At the r2SCAN level, Sn2GeSi (space group #166) (+1.2% biaxial strain in the (11-20) plane) shows a N(E) within ~0.2 eV of E_F of 0.120 states/eV per atom and a mean in-plane stress σ_∥ (positive = tensile) of 1.297 GPa.

According to WC, strontium copper tin selenide (Sr2Cu2SnSe5) (space group #12) has a theoretical VBM–CBM gap of 0.00 eV.

According to r2SCAN+rVV10, T-phase BiFeO3 has a formation enthalpy of -1.55 eV per atom.

At the r2SCAN level, ruthenium gallium germanide (Ru3GaGe2) (space group #194) shows a crystal density of 8.622 g/cc, an avg. NN distance r_NN of 2.562 Å, an a of 5.342 Å and a c of 8.076 Å.

According to MACE-MPA-0 (machine-learned potential), lanthanum copper nitride (La3CuN3) (space group #123) (remark: without LO-TO splitting) has a highest Γ-point phonon frequency of 485 cm⁻¹.

According to r2SCAN, CrPtAl intermetallic (space group #194) (remark: not the ground state) has a volume per atom of 14.8 Å^3/atom.

At the PBEsol level, Ca2ReRh3 (space group R-3m) shows a volume per atom of 17.6 Å^3/atom.

At the LAK level, potassium thallium gold iodide (KTlAu2I4) (space group #23) (-3.6% biaxial strain in the (010) plane) shows a harmonic average of the effective mass of holes over crystal directions of 2.150 m_e.

At the SevenNet-l3i5 (machine-learned potential) level, CaYSe2 (space group R-3m) shows a volume per atom of 25.1 Å^3/atom.

At the r2SCAN level, YNaGe2S4 (space group #10) shows a volume per atom of 21.1 Å^3/atom.

At the r2SCAN+D3(BJ) level, Ga2Al4N5As (space group #8) shows a N(E) within ~0.4 eV of E_F of 0.031 states/eV per atom.

According to mBEEF, Ta2W3 intermetallic (space group #139) has a N(E) within ~0.2 eV of E_F of 0.467 states/eV per atom.

At the PBEsol level, Zr6CN4O (space group #5) (-3% biaxial strain in the (001) plane) shows a volume per atom of 11.6 Å^3/atom.

At the PET-MAD-S 1.6 (machine-learned potential) level, Y2TaNbSn2 (space group P-4m2) (remark: without LO-TO splitting) shows a highest Γ-point phonon frequency of 192 cm⁻¹.

According to MACE-MPA-0 (machine-learned potential), 1T-PdTe2 (+0.75% shear strain between [0001] and [1-100]) has an E_strained − E_unstrained of 0.079 meV atom⁻¹ and a σ_shear of 0.129 GPa.

According to PET-OMat-S (machine-learned potential), ZrMnZn3Hg intermetallic (space group #160) (+1.6% uniaxial strain along [0001]) has a volume per atom of 17.3 Å^3/atom.